[r2SCAN] NaCdPO4 (I-4), +3% biaxial strain in the (100) plane, other dimensions held: static dielectric constant κ = 5.9
[PBEsol] TaScO₄ (No. 14): static dielectric constant κ = 61.5
[r²SCAN+D3(BJ)] double perovskite MoMgBa₂O₆: static dielectric constant κ = 21.7
[r2SCAN] MoLa₆O₁₂ (No. 148), -0.75% (101̄0) biaxial strain: static dielectric constant κ = 30.2